First-principles data

harmonic transition-state theory on r2SCAN+rVV10//rev-vdW-DF2 predicts that the reaction NiCl2* + Si* → NiCl* + SiCl* on Ni(111) (remark: the same calculation in rev-vdW-DF2 missed its lab check on barriers; the saddle is only one stage's, and another may be higher; DFT didn't follow the whole path) has a log10 of the reverse reaction rate per site in s⁻¹ at unit coverages and 300 °C of 12.5.

harmonic transition-state theory on rev-vdW-DF2 gives the reaction Hf(Cp)* + H* → Hf* + CpH* on Hf/N-terminated HfN(100) (remark: this method missed its lab check on barriers; only an estimate, as no saddle converged) a log10 of the reverse reaction rate per site in s⁻¹ at unit coverages and 300 °C of 10.2.

harmonic transition-state theory on r2SCAN+rVV10//rev-vdW-DF2 predicts that the reaction Ru(C6H6)(chd)* → Ru(cyclo[CH2CHCHCHCHCH])(C6H6)* + H* on Ru(0001) (chd: 1,3-cyclohexadiene) (remark: the same calculation in rev-vdW-DF2 missed its lab check on barriers; an adsorbate's ring lies on the surface, and has nearly left its metal) has a log10 of the reverse reaction rate per site in s⁻¹ at unit coverages and 300 °C of -23.8.

harmonic transition-state theory on r2SCAN+rVV10//rev-vdW-DF2 predicts that the reaction Cu(P(CH3)3)(Cp)* → Cu(Cp)* + P(CH3)3* on Al/Cu-terminated θ-CuAl2(101) (remark: the same calculation in rev-vdW-DF2 missed its lab check on barriers) has a log10 of the reverse reaction rate per site in s⁻¹ at unit coverages and 300 °C of -1.4 and a base-10 logarithm of the reactive sticking coefficient at 300 °C of 0.0.

harmonic transition-state theory on r2SCAN+rVV10//rev-vdW-DF2 gives the reaction Al(C₂H₅)₂* → Al(C₂H₅)* + C₂H₅* on Al-terminated D0₂₃-ZrAl₃(110) (remark: the same calculation in rev-vdW-DF2 missed its lab check on barriers; no saddle, as the path falls straight to the products; a reactant or product has no intact minimum) a log10 of the reverse reaction rate per site in s⁻¹ at unit coverages and 300 °C of 11.1.

harmonic transition-state theory on rev-vdW-DF2 gives the reaction SiH3Cl* → SiH3* + Cl* on Si-terminated PtSi(011) (axes b < a < c) precovered with 5.1 F per nm² (1.58 nm² cell) (remark: this method missed its lab check on clean surfaces' barriers; the surface itself rearranges; the layer rearranges into a higher form than its reference, and a lower one may exist) a log10 of the reverse reaction rate per site in s⁻¹ at unit coverages and 300 °C of 1.7.

harmonic transition-state theory on rev-vdW-DF2 gives the elementary step Ru(CO)₄* → Ru(CO)₃* + CO* on RuAl(110) with mixed Al/Ru termination (remark: this method missed its lab check on barriers; the barrier may be far too high, as the path may not begin at the reactant's lowest pose; it probably has a faster way to split; the saddle is mainly another motion than the bond's breaking; further bonds break past the saddle) a log10 of the reverse reaction rate per site in s⁻¹ at unit coverages and 300 °C of 8.4 and a base-10 logarithm of the reactive sticking coefficient at 300 °C of 0.0.

harmonic transition-state theory on RPBE//rev-vdW-DF2 gives the reaction Si2Cl6* → 2 SiCl3* on Si/Ti-terminated C54-TiSi2(131) (axes a < b < c) (remark: the path may rise further; only an estimate, as no saddle converged) a log10 of the reverse reaction rate per site in s⁻¹ at unit coverages and 300 °C of -15.5 and a base-10 logarithm of the reactive sticking coefficient at 300 °C of -13.4.

harmonic transition-state theory on rev-vdW-DF2 gives NiCl₂* → NiCl* + Cl* on the Ni-terminated δ-Ni₂Si(100) surface (b < a < c setting) with 5.7 I/nm² preadsorbed (1.05 nm² cell) (remark: this method missed its lab check on clean surfaces' barriers; the barrier may be too low, as DFT didn't follow the whole path) a log10 of the reverse reaction rate per site in s⁻¹ at unit coverages and 300 °C of 2.7 and a log10(sr) at 300 °C, with sr the reactive sticking coefficient without blocking by the layer of 0.0.

harmonic transition-state theory on r2SCAN+rVV10//rev-vdW-DF2 gives MoCl₄* + SiI₃* → MoCl₃* + SiClI₃* on Si-terminated h-MoSi₂(10-11) (remark: the same calculation in rev-vdW-DF2 missed its lab check on barriers; the surface itself rearranges; a lower path, on which other bonds change too, may exist) a log10 of the reverse reaction rate per site in s⁻¹ at unit coverages and 300 °C of 1.7.

harmonic transition-state theory on optB88-vdW//rev-vdW-DF2 gives the reaction Si3H8* + Cl* → SiH3SiH2SiH2* + HCl* on Ru/Si-terminated CsCl-type RuSi(110) precovered with 7.2 Cl per nm² (0.97 nm² cell) (remark: the same calculation in rev-vdW-DF2 missed its lab check on clean surfaces' barriers; an adsorbed state may be short-lived; the surface itself rearranges; the layer rearranges into a higher form than its reference, and a lower one may exist; the barrier may be too high, as the path starts above the reactants' lowest state; the barrier may be too low, as DFT didn't follow the whole path) a log10 of the reverse reaction rate per site in s⁻¹ at unit coverages and 300 °C of 2.1.

harmonic transition-state theory on r2SCAN+rVV10//rev-vdW-DF2 predicts that the reaction SiCl* → Cl* + Si* on Si-terminated tetragonal WSi2(112) precovered with 14.5 Si per nm² (1.24 nm² cell) (remark: the same calculation in rev-vdW-DF2 missed its lab check on clean surfaces' barriers; the surface itself rearranges; the search may have missed a lower arrangement of the layer) has a log10 of the reverse reaction rate per site in s⁻¹ at unit coverages and 300 °C of 1.5.

harmonic transition-state theory on rev-vdW-DF2 predicts that the reaction Rh(EtCp)(cod)* + O* → Rh(EtCp)* + cyclo[CH(O)CH2CH2CHCHCH2CH2CH]* on Rh(100) (cod: 1,5-cyclooctadiene) (remark: this method missed its lab check on barriers; only an estimate, as no saddle converged) has a log10 of the reverse reaction rate per site in s⁻¹ at unit coverages and 300 °C of -28.4.

harmonic transition-state theory on r2SCAN+rVV10//rev-vdW-DF2 gives SiH₃Cl* → SiH₃* + Cl* on the Si-terminated TaSi₂(10-12) surface with 3.9 N(CH₃)₂/nm² preadsorbed (1.53 nm² cell) (remark: the same calculation in rev-vdW-DF2 missed its lab check on clean surfaces' barriers; the surface itself rearranges; the layer rearranges into a higher form than its reference, and a lower one may exist) a log10 of the reverse reaction rate per site in s⁻¹ at unit coverages and 300 °C of -2.1.

harmonic transition-state theory on optB88-vdW//rev-vdW-DF2 gives CHNH* → CNH* + H* on Si/Ti-terminated Ti₅Si₃(0001) (remark: the same calculation in rev-vdW-DF2 missed its lab check on barriers; the program warned about an electronic state; an adsorbed atom has sunk below the surface; the barrier may be too low, as DFT didn't follow the whole path) a log10 of the reverse reaction rate per site in s⁻¹ at unit coverages and 300 °C of -4.2.

harmonic transition-state theory on r2SCAN+rVV10//rev-vdW-DF2 gives the reaction SiH2I2* → SiHI2* + H* on Si-terminated IrSi(011) (axes b < a < c) precovered with 2.5 CH2CHCH2 per nm² (1.57 nm² cell) (remark: the same calculation in rev-vdW-DF2 missed its lab check on clean surfaces' barriers; the layer rearranges into a higher form than its reference, and a lower one may exist) a log10 of the reverse reaction rate per site in s⁻¹ at unit coverages and 300 °C of -7.2.

harmonic transition-state theory on rev-vdW-DF2 gives the surface reaction CCHC* → CHC* + C* on HfSi(210) terminated by silicon (axes b < c < a) (remark: this method missed its lab check on barriers; the surface itself rearranges) a log10 of the reverse reaction rate per site in s⁻¹ at unit coverages and 300 °C of 3.0.

harmonic transition-state theory on optB88-vdW//rev-vdW-DF2 gives the reaction Mo(CH2CHCH2)Cp(CO)2* + H* → Mo(CH2CHCH2)(CO)2* + CpH* on Mo(321) (remark: the same calculation in rev-vdW-DF2 missed its lab check on barriers; the barrier may be far too high, as the path may not begin at the reactant's lowest pose; only an estimate, as no saddle converged) a log10 of the reverse reaction rate per site in s⁻¹ at unit coverages and 300 °C of -1.5.

harmonic transition-state theory on RPBE//rev-vdW-DF2 gives Zn(C₂H₅)₂F* dissociation to Zn(C₂H₅)₂* + F* at the (110) surface of tungsten (remark: further bonds break past the saddle) a log10 of the reverse reaction rate per site in s⁻¹ at unit coverages and 300 °C of 11.6.

harmonic transition-state theory on RPBE//rev-vdW-DF2 gives SiH₃Cl* → SiH₃* + Cl* on the Si-terminated NbSi₂(10-12) surface with 3.9 N(CH₃)₂/nm² preadsorbed (1.53 nm² cell) (remark: the surface itself rearranges; the layer rearranges into a higher form than its reference, and a lower one may exist; only an estimate, as no saddle converged) a log10 of the reverse reaction rate per site in s⁻¹ at unit coverages and 300 °C of 7.4.

harmonic transition-state theory on r2SCAN+rVV10//rev-vdW-DF2 gives the reaction Ti(NH3)CpCl3* → TiCpCl3* + NH3* on N/Ti-terminated TiN(100) (remark: the same calculation in rev-vdW-DF2 missed its lab check on barriers; an adsorbed state has a lower form, perhaps behind a barrier) a log10 of the reverse reaction rate per site in s⁻¹ at unit coverages and 300 °C of 10.0.

harmonic transition-state theory on r2SCAN+rVV10//rev-vdW-DF2 predicts that the formation of CoCl* and Cl* from CoCl₂* on the Al/Co-terminated CoAl(110) slab with C₂H₅ preadsorbed at a surface density of 5.5 nm⁻² (0.91 nm² cell) (remark: the same calculation in rev-vdW-DF2 missed its lab check on clean surfaces' barriers; the energy of spin polarization is rev-vdW-DF2's; the program warned about an electronic state; the layer rearranges into a higher form than its reference, and a lower one may exist; the saddle has no imaginary mode on a rigid slab; the search may have missed a lower arrangement of the layer; the slab's lower magnetic state isn't used; may be off by tenths of an eV, from the treatment of spin) has a log10 of the reverse reaction rate per site in s⁻¹ at unit coverages and 300 °C of 3.4.

harmonic transition-state theory on r2SCAN+rVV10//rev-vdW-DF2 gives H transfer from adsorbed HCOOH to adsorbed acac, giving Hacac* + HCOO*, on Ir(100) (Hacac: acetylacetone (enol), acac: acetylacetonate) (remark: the same calculation in rev-vdW-DF2 missed its lab check on barriers; the barrier may be too low, as DFT didn't follow the whole path) a log10 of the reverse reaction rate per site in s⁻¹ at unit coverages and 300 °C of 6.5.

harmonic transition-state theory on RPBE//rev-vdW-DF2 predicts that the reaction HI* → H* + I* on Al/Ir-terminated IrAl(110) precovered with 4.9 I per nm² (1.02 nm² cell) has a log10 of the reverse reaction rate per site in s⁻¹ at unit coverages and 300 °C of 4.0.

harmonic transition-state theory on RPBE//rev-vdW-DF2 predicts that the reaction H2O* + I* → HI* + OH* on Al-terminated Ni2Al3(10-11) has a log10 of the reverse reaction rate per site in s⁻¹ at unit coverages and 300 °C of 11.6.

harmonic transition-state theory on optB88-vdW//rev-vdW-DF2 predicts that the β-Mo₂N(001) surface reaction Mo(NH)F(ad) + H(ad) → Mo(NH)(ad) + HF(ad) (Mo/N termination) (remark: the same calculation in rev-vdW-DF2 missed its lab check on barriers; the program warned about an electronic state) has a log10 of the reverse reaction rate per site in s⁻¹ at unit coverages and 300 °C of 11.2.

harmonic transition-state theory on optB88-vdW//rev-vdW-DF2 predicts that the reaction Ni(dmap)* → Ni* + dmap* on Al/Ni-terminated NiAl(110) precovered with 5.3 Al(CH3) per nm² (0.94 nm² cell, dmap: 1-dimethylamino-2-propoxide) (remark: the same calculation in rev-vdW-DF2 missed its lab check on clean surfaces' barriers; an adsorbed state may be short-lived; the saddle has no imaginary mode on a rigid slab; a lower path may have been missed; DFT didn't follow the whole path) has a log10 of the reverse reaction rate per site in s⁻¹ at unit coverages and 300 °C of 2.4.

harmonic transition-state theory on rev-vdW-DF2 predicts that Si₃H₈* + I* → SiH₃SiH₂SiH₂* + HI* on ScSi(010) (axes c < a < b) with mixed Sc/Si termination (remark: this method missed its lab check on barriers; an adsorbate has partly split; the path's real top is probably higher; only an estimate, as no saddle converged) has a log10 of the reverse reaction rate per site in s⁻¹ at unit coverages and 300 °C of 8.3.

harmonic transition-state theory on RPBE//rev-vdW-DF2 gives the reaction [CH3][N]1[Si]2[N]([CH3])[C]12[CH3]* → cyclo[C(CH3)(NCH3)N(CH3)Si]* on Ni/Si-terminated NiSi(010) (axes b < a < c) (remark: a bond is so stretched that an adsorbate may be little more than its pieces; further bonds break past the saddle) a log10 of the reverse rate constant in s⁻¹ at 300 °C of 13.1.

harmonic transition-state theory on r2SCAN+rVV10//rev-vdW-DF2 predicts that TaCl₅* → TaCl₄* + Cl* on I-precovered, Al-terminated Al₃Ta(110) (4.3 I/nm²) (1.4 nm² cell) (remark: the same calculation in rev-vdW-DF2 missed its lab check on clean surfaces' barriers; the layer rearranges into a higher form than its reference, and a lower one may exist; an adsorbed state may be short-lived) has a log10 of the reverse reaction rate per site in s⁻¹ at unit coverages and 300 °C of 5.2.

harmonic transition-state theory on r2SCAN+rVV10//rev-vdW-DF2 predicts that dissociation of adsorbed Pt(cyclo[CCHCHCHCH]) into Pt* and cyclo[CCHCHCHCH]* on Pt(111) (remark: the same calculation in rev-vdW-DF2 missed its lab check on barriers; the saddle has no imaginary mode on a rigid slab) has a log10 of the reverse reaction rate per site in s⁻¹ at unit coverages and 300 °C of 9.4.

harmonic transition-state theory on RPBE//rev-vdW-DF2 predicts that SiI₃OC(CH₃)(CHC(CH₃)(O))(ads) → SiI₂OC(CH₃)(CHC(CH₃)(O))(ads) + I(ads) on CoSi₂(110) (Co/Si-terminated) (remark: the saddle has no imaginary mode on a rigid slab) has a log10 of the reverse reaction rate per site in s⁻¹ at unit coverages and 300 °C of -3.8 and a base-10 logarithm of the reactive sticking coefficient at 300 °C of -13.4.